First-principles data

Compound, Case, Theory, Remark, Reaction energy from the separated reactants to the adsorbed products [eV], net reaction energy with reactants and products at infinite separation [eV]
amorphous HfO2 with 6.7 OH per nm², "reaction O-H* + Hf(NO3)4 → O-Hf(NO3)3* + HNO3 at a full inhibitor layer of acetic acid (bound by AcOH + OH* → C2H3O2* + H2O; 6.7 per nm²), less one molecule per cell,, 1.19 nm² cell", optB88-vdW//r²SCAN+rVV10, "not checked against measurements; a surface atom is drawn up, over an unknown barrier; one patch of a glass that a learned potential made", -0.89, -0.42